r2SCAN+rVV10 shifted to the HSE06 gap run on Ca₆As₂PI₃ [C2/m] finished: refractive index at 589 nm normal to the ab plane = 2.57, refractive index for 589 nm light polarised parallel to the b-axis = 2.63, n (E ∥ a, λ = 589 nm) = 2.63
r2SCAN+U shifted to the HSE06 gap run on CrPu(BO₃)₂ [R3̄] finished: ordinary refractive index at 589 nm = 1.95, refractive index n in the crystallographic c direction at λ = 589 nm = 1.90